Simulation summary

C14H14N4O6 (P-1), +2.4% uniaxial strain along [010] by rVV10 -> m_e* 4.58 mₑ